Calculated properties

Calculations on ABC-type thermal ALD of Rh on Rh(111) (A = RhH(PF3)4, B = O2, C = NH3) (doses: 10 Pa for 2 s then 100 Pa for 10 s then 100 Pa for 10 s, with 5 s purges) with a mean-field microkinetic model on r²SCAN+rVV10//rev-vdW-DF2 (worse than guessing on published processes) (remark: this model missed its lab check; the slab's lower magnetic state isn't used; no growth of Rh, with solid RhP2 favoured; that may be false, as this functional puts deposition too far uphill; the precursor alone deposits more if its residues can form a compound; a gap in growth may be false, as a full layer can jam in the model) yield a net GPC (Rh, 300 °C) of 0.00 atoms/nm².

Calculations on thermally driven atomic layer deposition of RhSi on RhSi(011) (MnP prototype, b < a < c, Si termination) with the [Rh(η5-C5H5)(C2H4)2] half-cycle followed by the SiH2Cl2 half-cycle (doses: 10 Pa for 2 s then 100 Pa for 10 s, with 5 s purges) with a mean-field microkinetic model on r²SCAN+rVV10//rev-vdW-DF2 (worse than guessing on published processes) (remark: this model missed its lab check; the model has no sink for the precursor's carbon, so any that stays limits growth; some by-products' volatility is assumed; no growth of RhSi, with solid SiC favoured; that may be false, as this functional puts deposition too far uphill) yield a net GPC (Rh, 100 °C) of 0.00 atoms/nm² and a net GPC (Si, 100 °C) of 0.00 atoms/nm².